First-principles data

Se vacancy with added F near the interface of amorphous HfO2 on monolayer WSe2, 1.6 Å into the monolayer WSe2 from interface 1 by HSE06+D3(BJ) (remark: one site in one model; a metastable level; this method missed its lab check) => transition level above valence band of monolayer WSe2 (+1/0) 0.80 eV